Task: estimate the DFT-r2SCAN result for the (100) surface of Rh3In5AlTe [Fmm2] (remark: on (100), C next to Rh, O to Al and In).
Answer: barrier to splitting adsorbed CO2 in r2SCAN 0.61 eV and energy of CO2's fragments side by side in r2SCAN -1.41 eV